Crystal; Symmetry; Case; Functional; Remark; κ_ph at 300 K along the most thermally conductive direction, from the BTE at the HSE06 level [W/m·K]; Mean lattice contribution to the thermal conductivity at 300 K with all elements monoisotopic (Boltzmann equation, HSE06) [W/m·K]; a-axis lattice thermal conductivity at 300 K (BTE, HSE06) [W/m·K]; HSE06 phonon thermal conductivity in the b direction at 300 K from Boltzmann transport theory [W/m·K]; HSE06 κ_ph(300 K) along the crystallographic c axis from the Peierls–Boltzmann equation [W/m·K]
Ba2CuO6W; C2/m; temperature: 300; hybrid DFT (HSE06); without scattering by spins; 1.86; 1.69; 1.53; 1.86; 1.71